compound; space group; system; theory; remark; result
monoclinic Ba2Ti6O13; C2/m; -; vdW-DF-cx; -; electronic DOS in a window of about ±0.4 eV centered on the Fermi energy 0.312 states/eV per atom
tetragonal Ni2GaSi; P4/mmm; (110)-oriented surface, 3.9 Å slab; r2SCAN; -; "mean distance to the closest neighbouring atom 2.392 Å; height difference between the highest and lowest nuclei in the film 2.118 Å; shortest interatomic distance 2.353 Å"
TiZn3; -; (0001) film, roughly 8 angstroms thick; SCAN+rVV10; -; electronic DOS in a window of about ±0.2 eV centered on the Fermi energy 0.773 states/eV per atom
tetragonal Sr2Cu4InGe3; P-4m2; -; PBEsol; -; electronic DOS in a window of about ±0.4 eV centered on the Fermi energy 0.429 states/eV per atom
In3Al2P3As2; Imm2; (100) surface, 4.1 Å film; sX-LDA; -; calculated band gap Eg 1.90 eV
tetragonal ZrS; P4/nmm; zirconium-site lanthanum (La_Zr), on 1 of 16 sublattice sites; PBEsol; -; electronic DOS in a window of about ±0.4 eV centered on the Fermi energy 0.575 states/eV per atom
NaCaP; F-43m; -; optB88-vdW; doubtful; orientationally averaged effective hole mass (harmonic average) 3.226 m_e
monoclinic RbNaCdO2; C2/c; -; MACE-MPA-0 (machine-learned potential); without LO-TO splitting; highest optical phonon frequency at Γ 434 1/cm
tetragonal MnGa3; P42/mnm; -; MVS; -; "electronic DOS in a window of about ±0.4 eV centered on the Fermi energy 0.279 states/eV per atom; spin polarization P close to the Fermi level 7.31 %; maximum local spin moment 1.280 μ_B"
hexagonal Ti2CoAl3; P63/mmc; cobalt-site ruthenium (Ru_Co), Ru doping level: 16.7%; SOGGA; -; "electronic DOS in a window of about ±0.4 eV centered on the Fermi energy 0.974 states/eV per atom; spin polarization P close to the Fermi level 2.40 %; total magnetization of the cell 8.542 μ_B; maximum local spin moment 0.428 μ_B"
Zr8N3O2; C2/m; Sn substituting for Zr (next to 2 N and 2 O), 1 in 16; WC; doubtful: it includes the strain energy of another functional's geometry; ΔE_sub 2.43 eV
tetragonal Mn4Ir2Co4CuAuAl4; I-42m; -; PET-OMat-S (machine-learned potential); -; enthalpy of formation -0.37 eV per atom